According to SevenNet-0 (machine-learned potential), Ni2AgCu6Sn3 [Imm2, #44] (remark: without LO-TO splitting) has a highest-frequency Γ mode without LO–TO splitting of 200 1/cm.
According to HSE06 hybrid DFT, CsB3S5 [P1, #1] (-3% uniaxial strain along [100]) has a V/N of 23.9 Å3/atom.
At the DFT-LDA level, CB4Cl6O [R3m, #160] (at 1 GPa) (remark: doubtful) shows a directional harmonic mean hole mass ⟨1/m_h*⟩⁻¹ of 5.880 m_0.
According to DFT (PBEsol), SrPdAl [P-62m, #189] has a lowest q = 0 optical phonon frequency ν_opt (minus sign if imaginary) of 60.26 1/cm.